First-principles data

According to GGA-PBEsol, Hf3BPb in Pm-3m has a density of 13.13 g/cm³, a mean distance to the nearest neighbour of 2.473 Å, a lattice constant a of 4.567 Å and a mean distance from the Hf site to its 2 nearest neighbours of 2.284 Å.